First-principles data

| compound | case | theory | remark | electric quadrupole coupling constant C_Q of the O-17 nucleus [MHz] |
|---|---|---|---|---|
| amorphous In-Ga-Zn oxide (In:Ga:Zn = 3:1:2) | O atom (bonded to 2 In and 1 Ga; 2.89 Å from the defect) at interstitial H (charge +1; as a hydroxyl; nearest metals Zn at 2.4 Å, In at 2.5 Å, In at 2.7 Å, Ga at 3.0 Å and In at 3.0 Å) | HSE06 on r2SCAN geometries | such values missed their lab check; a learned potential made the glass; the sign means little, as η is near 1 | 5.52 |